| formula | system | functional | force pulling the TiO fragment back toward the surface at 9.19 fs [eV/Å] | force pulling the TiO fragment back toward the surface at 19.46 fs [eV/Å] | force pulling the TiO fragment back toward the surface at 30.88 fs [eV/Å] | force pulling the TiO fragment back toward the surface at 44.63 fs [eV/Å] | force pulling the TiO fragment back toward the surface at 61.09 fs [eV/Å] | force pulling the TiO fragment back toward the surface at 83.55 fs [eV/Å] |
|---|---|---|---|---|---|---|---|---|
| initially bare TiN(100), with N replaced by 2 O at 11.2 per nm² | recoil ejection of TiO from the surface, collective kick of the TiO unit (shared ligands in) along the surface normal, outward, 4 Ti–O and 2 O–Ti bonds to the surface, Ti at −0.44 Å relative to the highest atom, 0.71 nm² cell, 0 K, one 11.08 eV trajectory | r2SCAN molecular dynamics | 3.09 | 4.11 | 4.22 | 3.63 | 2.51 | 1.33 |